Computed values

Within MS0, hexagonal GaInAg₂O₄ (space group No. 187) is found to have an electron band mass of 0.32 m_e.

Within PBEsol, Zn3Se2Te (space group P3m1) is found to have an electron band mass of 0.08 m_e.